{"compound": "yttrium orthotantalate (YTaO₄)", "space_group": "I4̄m2, No. 119", "system": "+2.4% biaxial strain parallel to (001), zero out-of-plane strain", "method": "r2SCAN meta-GGA", "mean nearest-neighbor separation [angstrom]": 2.039, "minimum distance from Y to its nearest neighbors [angstrom]": 2.197, "longest center-to-vertex distance in the Y coordination polyhedron [angstrom]": 2.197}
{"compound": "ordered RbO₃I₀.₅Br₀.₅", "space_group": "R3m, No. 160", "system": "ε_biax = +0.5% in the (101̄0) plane", "method": "DFT-LDA", "cell volume per atom [A^3/atom]": 16.8}
{"compound": "GeSiAs₂O", "space_group": "Cc, No. 9", "system": "ε_biax = -3.6% in the (100) plane", "method": "DFT-LDA", "theoretical smallest valence-to-conduction band gap at the same k-point [eV]": 0.755}
{"compound": "NiCu₂Hg", "space_group": "P4/mmm, No. 123", "method": "MACE-MPA-0 (machine-learned potential)", "lowest ω_opt(Γ) (< 0 if imaginary) [1/cm]": 94.45}